DFT results

- K3Ag3SbAs [R3m], at 1.5 gigapascals: HISS strong optical absorption onset E_onset at 10 μm⁻¹ 2.357 eV, reflectance (589 nm) 31.01 %, optical constant n at 589 nm 3.478, extinction coefficient k at 589 nm 0.336, optical constant n at 193 nm 1.048, extinction coefficient k at 193 nm 1.515
- BiAlO3 [R3m]: Hartree-Fock strong optical absorption onset E_onset at 10 μm⁻¹ 11.23 eV, reflectance (589 nm) 8.294 %, optical constant n at 589 nm 1.809, extinction coefficient k at 589 nm 0.000, optical constant n at 193 nm 1.918, extinction coefficient k at 193 nm 0.000